DFT results

compound  space group  system  functional  direction-averaged hole mass m$_h$ (harmonic mean) [m0]
CaAl$_2$HfO$_6$  Imm2, No. 44  +1.2% [100] uniaxial strain  DFT-LDA  1.194